First-principles data

Task: estimate the r2SCAN+D3(BJ) result for ZrSn2S3Se3 in #146.
Answer: formation energy -0.86 eV/atom

Task: estimate the r2SCAN+rVV10 result for Zr2NiGe in #11.
Answer: formation energy -0.72 eV/atom

Task: estimate the DFT (r2SCAN) result for KAg2Cu3P2 in R-3m.
Answer: formation energy -0.16 eV/atom

Task: estimate the rMS-RPBEl result for AgSc3As2Se2 in #115.
Answer: formation energy -0.93 eV/atom

Task: estimate the DFT (PBEsol) result for AuPd3In2 in #38.
Answer: formation energy -0.45 eV/atom

Task: estimate the hybrid DFT (HSE06) result for NbRu3Si2 in #123 (remark: doubtful: it includes the strain energy of another functional's geometry).
Answer: formation energy -0.71 eV/atom

Task: estimate the DFT (PBEsol) result for Rh4IrAl5 in P4/mmm.
Answer: formation energy -1.06 eV/atom

Task: estimate the hybrid DFT (HSE06) result for HfPtCu2 in #123.
Answer: formation energy -0.35 eV/atom

Task: estimate the hybrid DFT (HSE06) result for BaTiN2 in #129.
Answer: formation energy -1.39 eV/atom

Q: What does DFT (r2SCAN) give for TiCu2Pt in #99?
A: The formation energy is -0.33 eV/atom.

Q: What does DFT (PBEsol) give for ordered In0.25Ga0.75N in #38?
A: The formation energy is -0.38 eV/atom.

Task: estimate the DFT (r2SCAN) result for BaLuTe2 in R-3m.
Answer: formation energy -1.68 eV/atom

Task: estimate the r2SCAN+D3(BJ)-ATM result for Li2InRhO4 in #10 (remark: doubtful: it includes the strain energy of another functional's geometry).
Answer: formation energy -1.70 eV/atom

Q: What does DFT-LDA give for MgAl2Si2 in #164?
A: The formation energy is -0.02 eV/atom.

Q: What does SCAN+rVV10 give for TaTe2H in #160?
A: The formation energy is -0.41 eV/atom.

Task: estimate the DFT (PBEsol) result for Ti3Au in #139.
Answer: formation energy -0.27 eV/atom